We ran DD-RSH-CAM with spin-orbit coupling on BSe [R-3m] and found that its calculated excess of the least direct gap over the band gap by DD-RSH-CAM is 1.14 eV.